{"compound": "Br2HLu", "space_group": "P21/m, No. 11", "method": "r2SCAN+rVV10", "ΔEf [eV atom⁻¹]": -1.58}
{"compound": "Cl2Co4Mn5S8", "space_group": "Pmm2, No. 25", "method": "r2SCAN+rVV10", "ΔEf [eV atom⁻¹]": -0.90}
{"compound": "BiCaO3", "space_group": "Pnma, No. 62", "method": "DFT (r2SCAN)", "ΔEf [eV atom⁻¹]": -1.97}
{"compound": "Na2Fe2F7", "space_group": "Imma", "method": "r2SCAN+U", "net magnetic moment μ [μ_B/atom]": 0.09, "expt.": "Na2Fe2F7 (phase not stated): saturation moment per atom 0.0682 μB (spontaneous moment, extrapolated to 0 K, magnetisation)"}